When interstitial O at the coincidence interface of B20 CoSi(001) with TiN(001) (interfacial solute density of one atom per 0.77 nm², 4:9 surface cells in coincidence at 0°, TiN side strained by -2.4% and -2.4%) is calculated with DFT (r2SCAN) (remark: this method missed its lab check; an idealized interface, with no sites tried inside the TiN; may not be fully relaxed; the host has moments that may be an artifact; the interface was relaxed in a higher electronic state), the Rice-Wang change in work of separation per solute atom, solute on the TiN fracture surface (negative if embrittling) is -1.06 eV and the solute effect on work of separation, ΔW_sep per unit area, solute on the TiN cleavage surface is -0.22 J m⁻².
We ran DFT (r2SCAN) on planar-constrained hexagonal h-AlN with 8.33% of the cations replaced by Ca and 4.17% by V (σ = 0, single SQS configuration, Al₄₂Ca₄V₂N₄₈) (remark: not checked against measurements) and found that its energy referenced to the wurtzite polymorph is 197.6 meV per formula unit.
We ran RPBE on an adsorbed Sc atom on Sc-terminated ScAl(111) (CsCl structure) (unreconstructed, termination with the lowest surface energy) (remark: the same calculation in r2SCAN missed its lab check on pure metals' adatoms; this ideal face wouldn't be stable in equilibrium) and found that its diffusion barrier Em is 0.83 eV and its diffusion activation energy including the defect formation energy, for the stoichiometric crystal at 300 °C is 1.61 eV.
We ran HSE06-D3//r²SCAN+rVV10 on SiMe2(NMe2)2 adsorbed on bare anatase TiO2(101) (intact molecule, surface coverage 0.86 nm^-2) (remark: not checked against measurements) and found that its adsorption energy, defined as E(adsorbate/surface) − E(surface) − E(free adsorbate) is -1.68 eV.
When gaseous GaCl(PH3)⁻ (doublet, anion of: chloro(phosphine)gallium) is calculated with ωB97X-D3(BJ), the Ga partial atomic charge (Hirshfeld) is -0.45 e, the Cl partial atomic charge (Hirshfeld) is -0.48 e, the Hirshfeld charge of the phosphine ligand is -0.07 e, the Hirshfeld spin density on Ga is 0.85, the Hirshfeld spin density on Cl is 0.05 and the Hirshfeld spin on the phosphine ligand is 0.10.
We ran DFT (r2SCAN) on C_O in quartz (SiO₂) [P3₂21, no. 154] (charge -2, C1 symmetry, local vibrational mode: the only one, in a phonon gap) and found that its proportion of the vibrational mode's kinetic energy localised on the carbon of the defect is 0.49, its fraction of the mode's kinetic energy on a nearby O atom is 0.17, its kinetic energy fraction of the mode localized on a Si neighbor at 1.78 Å from the defect C is 0.07, its fraction of the mode's kinetic energy on a nearby Si atom is 0.06, its kinetic energy fraction of the mode localized on a Si neighbor at 1.76 Å from the defect C is 0.04 and its kinetic energy fraction of the mode localized on a Si neighbor at 1.75 Å from the defect C is 0.03.
We ran CCSD(T)//PBE0-D3(BJ) on the gas-phase reaction Hf(NHMe)4 → HfH(NHMe)3 + HN=CH2 (remark: not checked against measurements; the saddle lies below the separated products) and found that its single-step barrier height in enthalpy at 298 K is 169.1 kJ/mol.
We ran hybrid DFT (HSE06) on I_Se defect in a free-standing InSe monolayer (remark: such sites, shapes and spins missed their lab check) and found that its spin magnetic moment per supercell, charge state +1 is 0.0 Bohr magnetons, its nearest-neighbor I–In distance in charge state +1 is 2.99 Å, its QB(I) at q = +1 is -0.43 e, its spin magnetic moment per supercell, charge state -1 is 0.0 Bohr magnetons, its nearest-neighbor I–In distance in charge state -1 is 2.82 Å and its QB(I) at q = -1 is -0.51 e.
We ran ωB97M-V//ωB97X-D3(BJ) on gas-phase cleavage of the parent ion HfOI⁺ into the fragment ion HfO⁺ and atomic I (remark: not checked against measurements) and found that its ΔE of dissociation at 0 K is 3.13 eV.
When Tiᵢ in Ti₅Si₃ [P6₃/mcm, no. 193] (with one silicon atom dislodged from its original site) is calculated with PBEsol + dilute-defect thermodynamics (remark: not checked against measurements), the effective energy of formation of the defect at low temperature, stoichiometric crystal is 2.50 eV.
We ran r²SCAN+rVV10//rev-vdW-DF2 on CCHCHO adsorbed on Cu(111) (remark: the same calculation in rev-vdW-DF2 missed its lab check) and found that its formation energy w.r.t. CH₄(g) + H₂O(g) + H₂(g) is 5.39 eV.
When the elementary step CHNC(CH₃)NC* + * → CNC(CH₃)NC* + H* on Co(0001) is calculated with r²SCAN+rVV10//rev-vdW-DF2 (remark: the same calculation in rev-vdW-DF2 missed its lab check), the activation energy from the adsorbed reactant is 0.12 eV.
When an O atom (bonded to 3 In and 1 Zn; 2.78 Å from the defect) at an O vacancy holding one H (charge -1; as H on metal; the missing O was bonded to 2 In and 2 Zn; nearest metals Zn at 2.1 Å, In at 2.2 Å, In at 2.3 Å, Zn at 2.3 Å and Ga at 3.4 Å) in underdense amorphous InGaZnO₄ of density 5.24 g/cm³ is calculated with DFT (r2SCAN) (remark: not checked against measurements; a learned potential made the glass; it may ionize in a larger cell; metals trap two of the electrons, and in HSE06 such forms are almost never as stable as charge +1; without the cell's charged background, about 0.2 eV higher per unit of positive charge; with the core hole its sign may differ), the initial-state O 1s core-level binding energy shift relative to the O average in the defect-free film is 0.32 eV and the initial-state chemical shift of the O 1s XPS binding energy from the same atom's defect-free value is 0.33 eV.
When an m-Hf₀.₅Zr₀.₅O₂ (100) slab in vacuum (P21/c, 6 cation layers) (27 Å² in-plane cell with alternate Hf and Zr layers, 1 O replaced by 1 × 2 F at each of the two surfaces) is calculated with r²SCAN+rVV10 (remark: not checked against measurements), the average bond length d_avg of O coordinated to 4 metal atoms at the surface with lower E_vac is 2.21 Å and the average Bader charge of 4-fold cation-coordinated oxygen at the lower-vacuum-level surface is -1.37 e.
We ran r²SCAN-D4//ωB97X-D3(BJ) on gaseous CoCl2(tmeda)⁺ (quintet, cation of: dichloro(tetramethylethylenediamine)cobalt) and found that its spin-state splitting E_triplet − E_quintet (no ZPE) is 0.36 eV.
We ran rev-vdW-DF2//r²SCAN+rVV10 on BuPO3H2 adsorbed on Si(100)-(2×1), with one OH and one H on each dimer, and every OH on the same side of the row (intact molecule, surface coverage 0.42 nm^-2) (remark: not checked against measurements) and found that its adsorption energy, defined as E(adsorbate/surface) − E(surface) − E(free adsorbate) is -1.13 eV.
When monoclinic HfO₂, space group P21/c, with Al on 6.25% and Ta on 6.25% of cation sites (σ = 0, single SQS configuration, Hf₂₈Al₂Ta₂O₆₄) is calculated with r²SCAN+rVV10 (remark: not checked against measurements), the relative energy (polar Pca2_1 phase = 0) is -46.5 meV per formula unit.
When InP [F4̄3m, no. 216] (sheared along [112̄] on (111), cell otherwise free to relax) is calculated with HSE06 on r²SCAN geometries (remark: on a coarse k-mesh that may miss the band edges), the bandgap at the r2SCAN peak stress is 0.00 eV.
When the reaction Ga* + 3 HCl(g) + 2 NH3(g) → Ga vacancy holding 3 H + GaCl3(NH3)2(g) at a top Ga atom (originally bonded to 3 O) on bare β-Ga2O3(010) (1.37 nm² cell) is calculated with r²SCAN+rVV10 (remark: not checked against measurements; the surface is metastable, as it has a lower form), the overall energy of reaction per atom etched is -6.13 eV.
When the gas-phase reaction SiBrCl3 → SiCl3 + Br is calculated with a collision-limit estimate on CCSD(T)//PBE0-D3(BJ) with Lindemann falloff (remark: not checked against measurements), the upper bound on the rate constant as log10(k/s⁻¹), 300 °C, 100 Pa N₂ is -18.5.
We ran harmonic transition-state theory on optB88-vdW//rev-vdW-DF2 on CHNH₂(a) → CHNH(a) + H(a) on the Si-terminated (112) face of the tetragonal polymorph of WSi₂ (remark: the same calculation in rev-vdW-DF2 missed its lab check on barriers) and found that its 300 °C reverse rate constant per site at unit coverages, log10(k/s⁻¹) is 3.0.
We ran binary-encounter-Bethe (BEB) theory on Hartree-Fock orbitals with an ωB97M-V threshold on gaseous GaH2Ph (name: dihydrido(phenyl)gallium) (remark: not checked against measurements) and found that its electron-impact total ionization cross section (TICS) at 10 eV is 0.272 Å², its electron-impact total ionization cross section (TICS) at 12 eV is 1.13 Å², its electron-impact total ionization cross section (TICS) at 15 eV is 2.93 Å², its electron-impact total ionization cross section (TICS) at 20 eV is 6.32 Å², its electron-impact total ionization cross section (TICS) at 30 eV is 11.3 Å² and its electron-impact total ionization cross section (TICS) at 50 eV is 15.3 Å².
We ran DLPNO-CCSD(T)/CBS//B3LYP-D4 plus ωB97M-V/SMD solvation on the wet-chemical step in which aqueous OH⁻ breaks the Si-Cl bond on post-halogen-etch silicon (modeled as the cluster SiH(SiH₃)₂-Cl) (direct mechanism with no adduct intermediate, 3 additional explicit waters, etchant concentration 1 mol/L) (remark: this method missed its lab check; no saddle was found, so a constrained structure stands in for it; in ωB97M-V/SMD it lies below a neighboring minimum, so is no barrier from that side) and found that its Gibbs energy at 25 °C of the activated complex (forming Si···O, breaking Si···Cl, transfer of H) minus that of the isolated reactants is 39.2 kJ/mol.
We ran DFT (PBEsol) on the hop of a single Sb impurity into an adjacent Ir vacancy in Ir [Fm3̄m, no. 225] (jump vector (0, 0.5, 0.5) in fractional coordinates, jump length 2.72 Å) (remark: not checked against measurements) and found that its activation barrier for the jump is 0.78 eV.
When the gas-phase reaction In(OEt) → In(OH) + C2H4 is calculated with transition-state theory on ωB97M(2)//PBE0-D3(BJ) (remark: not checked against measurements), the log10 of the high-pressure-limit rate constant in s⁻¹ at 200 °C is -15.2, the log10 of the high-pressure-limit rate constant in s⁻¹ at 300 °C is -10.2 and the log10 of the high-pressure-limit rate constant in s⁻¹ at 400 °C is -6.6.
We ran transition-state theory on optB88-vdW//r²SCAN+rVV10 on the reaction C5H7O2* + H* → Hacac at a full inhibitor layer of acetylacetone (enol) (bound by Hacac + OH* → C5H7O2* + H2O; 2.8 per nm²) on w-CoO(0001) with a bridging OH density of 5.7 × 10¹⁴ cm⁻² (Co native oxide model) (supercell area of 1.40 nm²) (remark: r2SCAN+rVV10 missed its lab check on layers' densities and losses; this method nearly closes the oxide's gap) and found that its log10 of the net rate per site in s⁻¹ at 150 °C, ignoring competing reactions is -8.6, its log10 of the net rate per site in s⁻¹ at 250 °C, ignoring competing reactions is -3.4, its log10 of the net rate per site in s⁻¹ at 350 °C, ignoring competing reactions is 0.0 and its log10 of the net rate per site in s⁻¹ at 450 °C, ignoring competing reactions is 2.2.
When a Mo atom (in C12H11Mo; bonded to H and 9 C, and to 3 Mo of the surface) of reacted Mo(C6H6)2 (split into C12H11Mo (on Mo) and H (on Mo)) on bare Mo(110) (coverage 0.89 per nm²) is calculated with PBEsol ΔSCF on r²SCAN+rVV10 geometries (remark: not checked against measurements; other products may be lower; less sure for a transition metal in a compound), the Mo 3d5/2 chemical shift from molybdenum bonded to 12 C in the free Mo(C₆H₆)₂ molecule, vacuum-referenced by adding the adsorbate-free surface's work function is 0.12 eV.
We ran harmonic transition-state theory on r²SCAN+rVV10//rev-vdW-DF2 on the reaction Pt(CH3)3(Cp)* → Pt(cyclo[CCHCHCHCH])(CH3)3* + H* on Si-terminated PtSi(011) (axes b < a < c) (remark: the same calculation in rev-vdW-DF2 missed its lab check on barriers) and found that its log10 kf(200 °C) in s⁻¹ is 6.9, its log10 kf(300 °C) in s⁻¹ is 7.8, its log10 kf(400 °C) in s⁻¹ is 8.5, its 300 °C reverse rate constant per site at unit coverages, log10(k/s⁻¹) is -8.7 and its log10 of the reactive sticking coefficient at 300 °C is -1.2.
We ran HSE06 + Boltzmann transport with a constant mean free path on TiRhSi [Pnma, no. 62] (r²SCAN geometry, b < a < c setting) (remark: the same calculation in r2SCAN missed its lab check) and found that its Hall carrier density at 295 K from the absolute value of the average Hall coefficient is 11.8 ×10²² cm⁻³ and its μ_Hall/ℓ (T = 295 K, MFP ℓ in nm) is 0.341 cm² V⁻¹ s⁻¹.
We ran r²SCAN on PBEsol geometries on randomly located nitrogen interstitial defects (N_i) in Ru [P6₃/mmc, no. 194] (12.0 for every 100 atomic sites of the perfect crystal) and found that its density of states at the Fermi level is 0.85 states/(eV atom).
When CH₂NH(a) → CHNH(a) + H(a) on the Si-terminated (112) face of the tetragonal polymorph of MoSi₂ is calculated with optB88-vdW//rev-vdW-DF2 (remark: the same calculation in rev-vdW-DF2 missed its lab check), the activation energy from the adsorbed reactant is 1.16 eV and the transition-state energy relative to the gas-phase reactant is -0.60 eV.
When SiH₃Cl* → SiH₂Cl* + H* on the Si-terminated CoSi₂(111) surface is calculated with r²SCAN+rVV10//rev-vdW-DF2 (remark: the same calculation in rev-vdW-DF2 missed its lab check; DFT didn't follow the whole path), the activation energy from the adsorbed reactant is 0.24 eV and the transition-state energy relative to the gas-phase reactant is -0.06 eV.